DFT results

When Cl substituting for Co at the coincidence interface of Si-terminated CoSi2(111) with Ti(0001) (one solute atom per 0.86 nm², matched at 7:12 surface cells, rotated by 10.9°, Ti strained by -2.2% and -2.2%) is calculated with r²SCAN (remark: not checked against measurements; an idealized interface, with no sites tried inside the Ti; the partner has distorted; the fracture surfaces are metastable; a lower, rearranged form isn't counted; the host has moments that may be an artifact; the interface was relaxed in a higher electronic state; the conductor would break within itself first), the free-surface segregation energy from a substitutional site in bulk CoSi2 (negative if bound) (solute on the Ti fracture surface) is -5.65 eV.

When the reaction Al* + 3 F* + 3 NH3(g) → Al vacancy + Al(NH2)3(g) + 3 HF(g) at a top Al atom (originally bonded to 5 F) on 5-fold site of α-AlF3(01-12) (1.92 nm² slab cell) is calculated with HSE06-D3(BJ)//r2SCAN+rVV10 (remark: r2SCAN+rVV10 missed its lab check on which materials etch), the overall reaction energy per atom removed is 8.09 eV.

When an O atom (bonded to 2 In and 2 Zn; 2.96 Å from the defect) at interstitial H (charge +1; as a hydroxyl; nearest metals Zn at 2.4 Å, In at 2.6 Å, In at 2.7 Å, In at 2.8 Å and In at 2.8 Å) in amorphous InGaZnO4 cooled from the melt at 3 K/ps is calculated with r²SCAN (remark: not checked against measurements; a learned potential made the glass; without the cell's charged background, about 0.2 eV higher per unit of positive charge; with the core hole its sign may differ), the initial-state chemical shift of the O 1s binding energy from its mean in the defect-free film is -0.47 eV and the O 1s binding energy shift in the initial-state approximation, relative to the same atom without the defect is 0.11 eV.

We ran harmonic transition-state theory on r2SCAN+rVV10//rev-vdW-DF2 on the reaction AlH3(N(CH3)3)* → AlH3* + N(CH3)3* on Al/Ni-terminated NiAl(110) precovered with 22.4 Ni per nm² (slab cell with a surface area of 0.94 nm²) (remark: the same calculation in rev-vdW-DF2 missed its lab check on clean surfaces' barriers; the barrier may be far too high, as the path may not begin at the reactant's lowest pose; may include the slab's own magnetism; only an estimate, as no saddle converged; may be too fast, as any rise to the separated fragments isn't counted) and found that its log₁₀ of the surface reaction probability per collision from the gas phase at 300 °C is 0.0.

When Y-doped layered hexagonal Al0.75Sc0.25N (16.7% of cation sites, layers held flat) (epitaxially strained to the (0001) plane of the wurtzite phase at -1% biaxial strain, single Al28Sc12Y8N48 SQS) is calculated with HSE06 on r2SCAN+rVV10 geometries (remark: this method missed its lab check), the computed band gap E_g (counting any defect levels) is 2.4 eV.

We ran RPBE//r2SCAN+rVV10 on the reaction ZrCl3* + F* + HCl(g) → ZrCl4* + HF(g) at the added Zr atom (originally bonded to 6 F) on (100) surface of β-ZrF4 with one ZrF4 unit added (1.54 nm² slab cell) (remark: not checked against measurements; a state may be metastable) and found that its reaction energy of the ligand uptake step is -0.04 eV.

We ran ωB97M-V//r2SCAN+rVV10 with a CCSD(T) cluster correction on the reaction Cl* + H* → HCl(g) (recombinative desorption) at the two atoms of one dimer (Si-Cl and Si-H) on H-terminated Si0.75Ge0.25(001)-(2×1) apart from the reaction site, pseudomorphically strained to Si (−1.0%) (in-plane supercell area 2.36 nm²) (remark: r2SCAN+rVV10 missed its lab check on barriers; one random arrangement of the alloy; the saddle may be that of another motion) and found that its activation energy barrier (E_a) is 2.81 eV, its reverse activation energy from the adsorbed products is 0.01 eV and its overall reaction barrier, maximum energy rise from any state to a subsequent state, including product desorption is 3.02 eV.

When RhF6* on Rh(111) is calculated with optB88-vdW//rev-vdW-DF2 (remark: the same calculation in rev-vdW-DF2 missed its lab check), the energy of adsorption (negative = exothermic) is -4.31 eV and the formation energy, ΔE_form, using solid Rh, HF gas and H2 gas as references is 2.63 eV.

When ZrO2:(V,N) in the polar Pca2₁ phase, 12.5% cation-site V and 6.25% anion-site N (unstressed, one Zr28V4O60N4 special quasi-random structure, single-domain, long axis labelled 1, positive 3 along the polarization relative to the fluorite parent phase) is calculated with r2SCAN+rVV10 (remark: not checked against measurements; the polar phase is strongly distorted; a more distorted form of the stress-free polar phase is lower), the e33 piezoelectric coefficient is -1.67 C/m2, the e31 piezoelectric coefficient is -2.12 C/m2, the e32 piezoelectric coefficient is -1.60 C/m2, the e15 piezoelectric coefficient is -0.30 C/m2 and the e24 piezoelectric coefficient is 0.83 C/m2.

When the reaction 3 RhCp(CO)2(g) + 8 SiH3Cl(g) → Rh3Si4(s) + 3 CpH(g) + 4 SiCl2(g) + 6 CO(g) + 21/2 H2(g) is calculated with rev-vdW-DF2 (remark: this method missed its lab check, putting depositions too far uphill), the E_elec(products) − E_elec(reactants) is 3.65 eV, the reaction free energy at 200 °C with each gas at 1 bar is -4.49 eV, the reaction free energy at 300 °C with each gas at 1 bar is -6.03 eV and the reaction free energy at 400 °C with each gas at 1 bar is -7.57 eV.

We ran ωB97M-V//ωB97X-D3(BJ) on the reaction of IrF6 with HCOOH to form Ir(HCOO)F5 and HF in the gas phase (remark: this method missed its lab check on transition metals' reaction enthalpies; strong spin-orbit coupling is left out) and found that its molar reaction enthalpy Δ_rH at T = 298 K is 30.7 kJ mol⁻¹, its reaction Gibbs energy Δ_rG at 100 °C and 1 bar is 31.9 kJ mol⁻¹, its reaction Gibbs energy Δ_rG at 200 °C and 1 bar is 32.1 kJ mol⁻¹, its reaction Gibbs energy Δ_rG at 300 °C and 1 bar is 32.2 kJ mol⁻¹ and its reaction Gibbs energy Δ_rG at 400 °C and 1 bar is 32.1 kJ mol⁻¹.

We ran GGA-PBEsol on P42/nmc tetragonal HfO2 containing 6.25% tin on the metal sites (film constrained in plane to the (111) net of the polar phase, biaxially strained by +2%, own lowest-energy orientation, alloy modeled by one Hf30Sn2O64 SQS) (remark: not checked against measurements; the tetragonal cell is distorted, and is tetragonal only on average) and found that its computed band gap E_g (counting any defect levels) is 4.2 eV.